DFT results

HSE06 hybrid DFT predicts that silicon diffusion via Si⁰-Si²⁺-O at the model A SiO₂/Si(001) interface (entry 20, Si-Si bond length 2.36 Å, Si-O-Si bond angle 139°) has a defect formation energy relative to the atom in c-Si of 4.14 eV.